Simulation summary

| Crystal | Space group | Case | Method | Remark | Result |
|---|---|---|---|---|---|
| Mg2TiO4 | P4122 | electrons | r2SCAN + SOC | The electrons are so heavy that they may hop rather than move in bands, which the calculation assumes | S (900 K, doping 1e+18 cm⁻³) -845 uV/K; S (900 K, doping 1e+19 cm⁻³) -646 uV/K; S (900 K, doping 1e+20 cm⁻³) -448 uV/K; S (900 K, doping 1e+21 cm⁻³) -251 uV/K |
| hexagonal Ir1 Sn1 Tm1 | #189 | - | DFT (r2SCAN) | - | plasma energy ħω_p along a 3.0 eV; c-axis plasma frequency 4.8 eV |
| orthorhombic Au3 Er1 | #59 | - | DFT (r2SCAN) | - | resistivity ρ_a at T = 300 K 16 μΩ cm; b-axis resistivity at 300 K 12 μΩ cm; resistivity parallel to c at 300 K 19 μΩ cm |
| BiGaO3 | Pcca | - | DFT (r2SCAN) | without LO-TO splitting | highest phonon wavenumber at q = 0 (without LO–TO splitting) 738 cm-1 |